At the HSE06 on r2SCAN geometries level, an O atom (bonded to 2 In and 2 Zn; 2.93 Å from the defect) at an O vacancy (charge +2; the missing O was bonded to 2 In and 1 Zn; nearest metals Zn at 2.2 Å, In at 2.3 Å, In at 2.4 Å, Zn at 2.7 Å and In at 3.0 Å) in amorphous In-Ga-Zn oxide (In:Ga:Zn = 3:1:2) (remark: such values missed their lab check; a learned potential made the glass; includes a lasting rearrangement of the glass) shows a C_Q (e²qQ/h) of ¹⁷O of 2.36 MHz.

According to LAK on r2SCAN geometries, an O atom (bonded to 4 Zn at 1.93 to 2.03 Å) in a-InZnO (In:Zn = 1:5) (defect-free, melt-quenched sample 3) (remark: such values missed their lab check; a learned potential made the glass) has a C_Q (e²qQ/h) of ¹⁷O of 2.84 MHz.

At the HSE06 on r2SCAN geometries level, an O atom (bonded to 2 Ga and 1 Zn; 2.90 Å from the defect) at interstitial H (charge -1; as a hydroxyl; nearest metals Ga at 2.5 Å, Ga at 2.6 Å, Zn at 2.6 Å, Zn at 2.9 Å and Zn at 3.4 Å) in amorphous Ga-Zn oxide (Ga:Zn = 1:1) (remark: such values missed their lab check; a learned potential made the glass; metals trap two of the electrons; includes a lasting rearrangement of the glass) shows a C_Q (e²qQ/h) of ¹⁷O of 4.54 MHz.

At the LAK on r2SCAN geometries level, an O atom (bonded to 3 Ga; 3.49 Å from the defect) at an O vacancy (charge 0; the missing O was bonded to 3 Ga; nearest metals Ga at 1.5 Å, Ga at 1.6 Å, Ga at 2.1 Å, Ga at 3.3 Å and Ga at 3.4 Å) in amorphous In-Ga oxide (In:Ga = 1:5) (remark: such values missed their lab check; a learned potential made the glass) shows a C_Q (e²qQ/h) of ¹⁷O of 4.47 MHz.

At the LAK on r2SCAN geometries level, an O atom (of a hydroxyl; neighbours In at 2.22 Å (which has 5 O), In at 2.26 Å (5 O), In at 2.27 Å (6 O); H at 1.002 Å; 1.0 Å from the defect) at interstitial H (charge +1; as a hydroxyl; nearest metals In at 2.5 Å, In at 2.6 Å, In at 2.7 Å, In at 2.8 Å and Zn at 2.9 Å) in a-InZnO (In:Zn = 5:1) (remark: such values missed their lab check; a learned potential made the glass) shows a C_Q (e²qQ/h) of ¹⁷O of -4.40 MHz and a ηQ of 0.62.

At the LAK on r2SCAN geometries level, an O atom (bonded to 4 In; 3.30 Å from the defect) at interstitial H (charge -1; as H on metal; nearest metals In at 1.9 Å, In at 2.0 Å, In at 2.8 Å, In at 3.3 Å and In at 3.6 Å) in In2O3 with an amorphous structure (remark: such values missed their lab check; a learned potential made the glass; usually not the lowest form at this charge) shows a C_Q (e²qQ/h) of ¹⁷O of 2.22 MHz.

According to r2SCAN, an O atom (bonded to 1 In, 1 Ga and 1 Zn; 3.18 Å from the defect) at an O vacancy holding one H (charge -1; as H on metal; the missing O was bonded to 1 Ga and 3 Zn; nearest metals Zn at 1.5 Å, Ga at 1.7 Å, Zn at 2.0 Å, Zn at 2.3 Å and Ga at 3.4 Å) in amorphous phase of In-Ga-Zn-O with 1:3:6 cation stoichiometry (remark: such values missed their lab check; a learned potential made the glass; metals trap two of the electrons, and in HSE06 such forms are almost never as stable as charge +1) has a C_Q (e²qQ/h) of ¹⁷O of 5.49 MHz and a ηQ of 0.31.

At the r2SCAN level, an O atom (bonded to 2 In and 2 Zn; 3.10 Å from the defect) at interstitial H (charge -1; as H on metal; nearest metals Zn at 1.6 Å, In at 2.0 Å, Zn at 2.4 Å, Zn at 2.6 Å and Zn at 3.2 Å) in amorphous In-Ga-Zn oxide (In:Ga:Zn = 5:1:6) (remark: such values missed their lab check; a learned potential made the glass; usually not the lowest form at this charge; includes a lasting rearrangement of the glass) shows a C_Q (e²qQ/h) of ¹⁷O of 2.15 MHz and a ηQ of 0.58.

According to LAK on r2SCAN geometries, an O atom (bonded to 4 In at 2.10 to 2.29 Å) in amorphous phase of In-Ga-Zn-O with 3:1:1 cation stoichiometry (defect-free, melt-quenched sample 6) (remark: such values missed their lab check; a learned potential made the glass) has a C_Q (e²qQ/h) of ¹⁷O of 2.24 MHz.

According to LAK on r2SCAN geometries, an O atom (bonded to 2 In and 2 Zn; 3.61 Å from the defect) at an O vacancy (charge 0; the missing O was bonded to 2 In and 2 Zn; nearest metals Zn at 1.7 Å, In at 2.1 Å, In at 2.1 Å, Zn at 2.7 Å and Zn at 3.3 Å) in a-InZnO (In:Zn = 1:2) (remark: such values missed their lab check; a learned potential made the glass; it may ionize in a larger cell) has a C_Q (e²qQ/h) of ¹⁷O of 2.24 MHz.

At the HSE06 on r2SCAN geometries level, an O atom (bonded to 3 Ga and 1 Zn; 3.29 Å from the defect) at interstitial H (charge +1; as a hydroxyl; nearest metals Ga at 2.3 Å, Zn at 2.4 Å, Zn at 2.4 Å, Ga at 2.7 Å and Ga at 3.0 Å) in amorphous In-Ga-Zn oxide (In:Ga:Zn = 1:4:1) (remark: such values missed their lab check; a learned potential made the glass) shows a C_Q (e²qQ/h) of ¹⁷O of -2.73 MHz.

At the LAK on r2SCAN geometries level, an O atom (bonded to 1 In and 2 Ga; 3.74 Å from the defect) at an O vacancy (charge 0; the missing O was bonded to 1 In and 2 Ga; nearest metals Ga at 1.4 Å, In at 1.9 Å, Ga at 2.2 Å, In at 3.6 Å and Ga at 3.7 Å) in a-InGaO (In:Ga = 1:1) (remark: such values missed their lab check; a learned potential made the glass) shows a C_Q (e²qQ/h) of ¹⁷O of 4.88 MHz.

At the r2SCAN level, an O atom (bonded to 2 Ga and 1 Zn; 2.68 Å from the defect) at an O vacancy holding one H (charge -1; as H on metal; the missing O was bonded to 3 Ga; nearest metals Ga at 1.5 Å, Ga at 2.0 Å, Zn at 2.7 Å, Ga at 2.8 Å and Zn at 3.4 Å) in a-GaZnO (Ga:Zn = 2:1) (remark: such values missed their lab check; a learned potential made the glass; metals trap two of the electrons) shows a C_Q (e²qQ/h) of ¹⁷O of 5.13 MHz and a ηQ of 0.76.

According to LAK on r2SCAN geometries, an O atom (bonded to 3 In; 2.76 Å from the defect) (the higher in coupling of 2 such) at an O vacancy holding one H (charge +1; as H on metal; the missing O was bonded to 2 In and 1 Ga; nearest metals Ga at 1.9 Å, In at 2.1 Å, In at 2.2 Å, In at 3.4 Å and In at 3.6 Å) in amorphous In-Ga oxide (In:Ga = 2:1) (remark: such values missed their lab check; a learned potential made the glass) has a C_Q (e²qQ/h) of ¹⁷O of 3.28 MHz.

At the LAK on r2SCAN geometries level, an O atom (bonded to 3 In at 2.05 to 2.12 Å) in a-InZnO (In:Zn = 2:1) (defect-free, melt-quenched sample 5) (remark: such values missed their lab check; a learned potential made the glass) shows a C_Q (e²qQ/h) of ¹⁷O of 5.17 MHz.

At the r2SCAN level, an O atom (bonded to 2 In and 1 Zn; 3.57 Å from the defect) at an O vacancy holding one H (charge -1; as H on metal; the missing O was bonded to 1 In, 2 Ga and 1 Zn; nearest metals Ga at 1.8 Å, Ga at 2.2 Å, In at 2.5 Å, Ga at 3.0 Å and Zn at 3.2 Å) in amorphous phase of In-Ga-Zn-O with 3:2:1 cation stoichiometry (remark: such values missed their lab check; a learned potential made the glass; it may ionize in a larger cell; metals trap two of the electrons, and in HSE06 such forms are almost never as stable as charge +1; includes a lasting rearrangement of the glass) shows a C_Q (e²qQ/h) of ¹⁷O of 4.81 MHz and a ηQ of 0.34.